DFT results

| Formula | Case | Theory | Remark | Result |
|---|---|---|---|---|
| amorphous HfO2 with 6.7 OH per nm² | reaction O-[C6H11]* + Hf(NMe2)4 → O-Hf(NMe2)3* + [C6H11]NMe2 (Hf(NMe2)4 = tetrakis(dimethylamido)hafnium) at a full inhibitor layer of 3-hexyne (bound by hexyne + H* → C6H11*; 2.5 per nm²), 1.19 nm² cell | rev-vdW-DF2//r²SCAN+rVV10 | not checked against measurements; an unconfirmed saddle; one patch of a glass that a learned potential made | transition-state energy (relative to the separated reactants) 0.85 eV; activation barrier (from the adsorbed state) 1.52 eV |
| bare TiN(100) | reaction RuO4 → RuO2* + O* + O* (in which further bonds part too), 1.16 nm² cell | rev-vdW-DF2//r²SCAN+rVV10 | r2SCAN+rVV10 missed its lab check on barriers; a higher saddle may lie on the way; other bonds change too | transition-state energy (relative to the separated reactants) -5.62 eV |
| methylated amorphous SiO2 with 2.8 Si-CH3/nm² and 1.4 OH/nm² (model of SiOCH) | reaction O-H* + Hf(NMe2)4 → O-Hf(NMe2)3* + HNMe2 (Hf(NMe2)4 = tetrakis(dimethylamido)hafnium) at a full inhibitor layer of acetic acid (bound by AcOH + OH* → C2H3O2* + H2O; 0.7 per nm²), in-plane cell area 1.45 nm² | HSE06-D3(BJ)//r²SCAN+rVV10 | not checked against measurements; one patch of a glass that a learned potential made; the slab may have a lower form; the top may be a constrained point on the way into the layer | transition-state energy (relative to the separated reactants) -0.41 eV |
| amorphous SiBCN with 8% H (modelled as Si28B24N54C8H10) | reaction Si-N + H2 → Si-H + H-N of one molecule with one Si-N bond, at one 1.97 Å bond picked for a low transition state, with the attacked Si bonded to 4 N, and the leaving N to 1 B and 3 Si at angles of 82°, 106° and 126° to the bond | r²SCAN on r²SCAN+rVV10 geometries | barely checked against measurements; the glass is a bond-switching model; this glass's gap and easiest reactions may be those of defects; probably about 0.2 eV too low, to judge by coupled cluster on molecules | transition-state energy (relative to the free gas and the empty glass) 0.90 eV; activation barrier (from the molecule's lowest state beside the bond) 0.91 eV |
| amorphous Si3N4 with 4.3 NH2 and 4.3 NH per nm² | reaction [C4H11O3Si]* + Ru(tmm)(CO)3 → [C4H11O3Si]Ru(tmm)(CO)2* + CO (Ru(tmm)(CO)3 = tricarbonyl(trimethylenemethane)ruthenium) at a full inhibitor layer of butyltrihydroxysilane (bound by Si(nBu)(OH)3 + NH2* → SiC4H11O3* + NH3; 3.4 per nm²), less one molecule per cell,, 1.16 nm² cell | optB88-vdW//r²SCAN+rVV10 | not checked against measurements; its edge-sharing tetrahedra may be unusually reactive; one patch of a glass that a learned potential made; the reference layer relaxed to a lower form; the slab has a lower form | transition-state energy (relative to the separated reactants) 0.85 eV; activation barrier (from the adsorbed state) 1.80 eV; reaction energy (from the separated reactants to the adsorbed products) 0.64 eV; reaction energy (from the separated reactants to the separated products) 0.66 eV |
| disordered RuO2 layer on Ru(0001), with 3.8 OH per nm² (a model of ruthenium's native oxide) | reaction Hf(NMe2)4 → C8H23HfN4* + H* (by C-H scission; Hf(NMe2)4 = tetrakis(dimethylamido)hafnium), 1.57 nm² cell | r²SCAN+rVV10 | this method missed its lab check on barriers; one patch of a glass that a learned potential made | transition-state energy (relative to the separated reactants) -2.80 eV |
| clean (10-10) surface of Al0.25Ga0.75N | reaction NH3(g) → NH2* + H* (dissociative adsorption; NH2 goes to the Ga atom and H to the N atom) at two bonded surface atoms (bare Ga and bare N), in-plane supercell area 1.29 nm² | RPBE//r²SCAN+rVV10 | r2SCAN+rVV10 missed its lab check on barriers; one random arrangement of the alloy | transition-state energy (relative to the separated reactants) -0.26 eV; reverse barrier 1.28 eV |
| bare Ru(0001) slab | reaction [C5H14NSi]* + RuCp2 → C5H5* + [C5H14NSi]Ru(C5H5)* (RuCp2 = bis(cyclopentadienyl)ruthenium) at a full inhibitor layer of (dimethylamino)trimethylsilane (bound by SiMe3(NMe2) → SiC5H14N* + ½ H2; 1.9 per nm²), in-plane cell area 1.57 nm² | r²SCAN+rVV10 | not checked against measurements; from a constrained structure, not a true saddle | transition-state energy (relative to the separated reactants) 2.82 eV; activation barrier (from the adsorbed state) 3.38 eV |